## Al2Ti (Fm-3m)
PET-OMat-S (machine-learned potential) results
longitudinal sound speed in the polycrystalline material: 5.784 km/s
transverse elastic wave velocity in the polycrystal: 2.313 km/s
θD from elastic constants: 287.9 K

## antifluorite Mg2Pb
DFT (PBEsol) results
longitudinal sound speed in the polycrystalline material: 3.593 km/s
transverse elastic wave velocity in the polycrystal: 2.058 km/s
θD from elastic constants: 228.1 K
experimental value: Debye temperature 244 K

## Ni2WSn (Fm-3m)
SevenNet-l3i5 (machine-learned potential) results
longitudinal sound speed in the polycrystalline material: 4.588 km/s
transverse elastic wave velocity in the polycrystal: 1.808 km/s
θD from elastic constants: 251.9 K

## Ga2Al2NP3 (Pm)
PET-MAD-S 1.6 (machine-learned potential) results
longitudinal sound speed in the polycrystalline material: 7.156 km/s
transverse elastic wave velocity in the polycrystal: 4.177 km/s
θD from elastic constants: 531.1 K

## Co3Au (Pm-3m)
EAM (force field) results
longitudinal sound speed in the polycrystalline material: 4.458 km/s
transverse elastic wave velocity in the polycrystal: 2.079 km/s
θD from elastic constants: 299.4 K

## Na3LiCl4 (P-43m)
MACE-MPA-0 (machine-learned potential) results
longitudinal sound speed in the polycrystalline material: 3.917 km/s
transverse elastic wave velocity in the polycrystal: 1.592 km/s
θD from elastic constants: 176.0 K

## cubic perovskite SrNbO3
DFT-LDA results
longitudinal sound speed in the polycrystalline material: 7.474 km/s
transverse elastic wave velocity in the polycrystal: 4.022 km/s
θD from elastic constants: 572.2 K

## Li2Se (Fm-3m)
PET-OMat-S (machine-learned potential) results
longitudinal sound speed in the polycrystalline material: 5.035 km/s
transverse elastic wave velocity in the polycrystal: 2.950 km/s
θD from elastic constants: 371.6 K

## L12 MgAg3 (Pm-3m)
EAM (force field) results
longitudinal sound speed in the polycrystalline material: 3.763 km/s
transverse elastic wave velocity in the polycrystal: 1.629 km/s
θD from elastic constants: 208.4 K

## normal spinel Mg2TiO4
PET-OMat-S (machine-learned potential) results
longitudinal sound speed in the polycrystalline material: 8.340 km/s
transverse elastic wave velocity in the polycrystal: 4.521 km/s
θD from elastic constants: 678.5 K
experimental value: longitudinal speed of sound 8.48 km/s (spinel, polycrystal), transverse speed of sound 4.67 km/s (spinel, polycrystal)

## RuRhAgAl (F-43m)
SevenNet-0 (machine-learned potential) results
longitudinal sound speed in the polycrystalline material: 4.408 km/s
transverse elastic wave velocity in the polycrystal: 1.148 km/s
θD from elastic constants: 158.1 K

## MgMnBi (F-43m)
PET-OMat-S (machine-learned potential) results
longitudinal sound speed in the polycrystalline material: 2.814 km/s
transverse elastic wave velocity in the polycrystal: 1.139 km/s
θD from elastic constants: 133.3 K

## CuNi7 (Fm-3m)
MACE-MPA-0 (machine-learned potential) results
longitudinal sound speed in the polycrystalline material: 5.971 km/s
transverse elastic wave velocity in the polycrystal: 3.159 km/s
θD from elastic constants: 472.4 K

## Sr2HfGeO6 (Fm-3m)
MACE-MPA-0 (machine-learned potential) results
longitudinal sound speed in the polycrystalline material: 6.589 km/s
transverse elastic wave velocity in the polycrystal: 3.813 km/s
θD from elastic constants: 541.4 K

## ThPt3 (Pm-3m)
SevenNet-0 (machine-learned potential) results
longitudinal sound speed in the polycrystalline material: 3.562 km/s
transverse elastic wave velocity in the polycrystal: 1.455 km/s
θD from elastic constants: 183.5 K

## B1 ZnO
rigid-ion Morse (force field) results
longitudinal sound speed in the polycrystalline material: 6.783 km/s
transverse elastic wave velocity in the polycrystal: 3.911 km/s
θD from elastic constants: 620.3 K
experimental value: ZnO (P63mc): transverse speed of sound 2.945 km/s (300 K); ZnO (hexagonal, point group 6mm, P63mc): longitudinal speed of sound 6400 m/s (single crystal, extensional mode); ZnO (wurtzite, P63mc): Debye temperature 416 K (calorimetric, low-temperature limit)

## NaAsF6 (Fm-3m), in the unit cell of NaSbF6
PET-OMAD-S (machine-learned potential) results
longitudinal sound speed in the polycrystalline material: 2.719 km/s
transverse elastic wave velocity in the polycrystal: 1.518 km/s
θD from elastic constants: 189.2 K

## CaB6 (Pm-3m), in the unit cell of LaB6
PET-OMAD-S (machine-learned potential) results
longitudinal sound speed in the polycrystalline material: 9.335 km/s
transverse elastic wave velocity in the polycrystal: 5.194 km/s
θD from elastic constants: 790.8 K
experimental value: unstrained CaB6 (Pm-3m): Debye temperature 700 K (diffraction, x-ray)

## KRbCd2F6 (Fm-3m)
DFT (PBE) results
longitudinal sound speed in the polycrystalline material: 4.429 km/s
transverse elastic wave velocity in the polycrystal: 2.278 km/s
θD from elastic constants: 288.4 K

## zinc-blende GeC (F-43m)
DFT (PBEsol) results
longitudinal sound speed in the polycrystalline material: 8.094 km/s
transverse elastic wave velocity in the polycrystal: 5.063 km/s
θD from elastic constants: 727.4 K

## Cr6FeNi (Pm-3)
SevenNet-l3i5 (machine-learned potential) results
longitudinal sound speed in the polycrystalline material: 6.519 km/s
transverse elastic wave velocity in the polycrystal: 2.975 km/s
θD from elastic constants: 442.4 K

## ordered InP0.5As0.5 (F-43m)
GFN1-xTB (tight binding) results
longitudinal sound speed in the polycrystalline material: 4.079 km/s
transverse elastic wave velocity in the polycrystal: 1.929 km/s
θD from elastic constants: 214.8 K

## LuPd3 (Pm-3m)
PET-MAD-S 1.6 (machine-learned potential) results
longitudinal sound speed in the polycrystalline material: 3.999 km/s
transverse elastic wave velocity in the polycrystal: 2.080 km/s
θD from elastic constants: 271.5 K

## rock-salt SnSe (Fm-3m)
DFT-LDA results
longitudinal sound speed in the polycrystalline material: 4.111 km/s
transverse elastic wave velocity in the polycrystal: 2.385 km/s
θD from elastic constants: 267.3 K
experimental value: SnSe (Pnma): longitudinal speed of sound 2730 m/s, or 2.73 km/s (ultrasonic pulse echo), transverse speed of sound 1250 m/s (ultrasonic pulse echo); SnSe (orthorhombic distorted rock salt, Pnma): Debye temperature 188 K (300 K)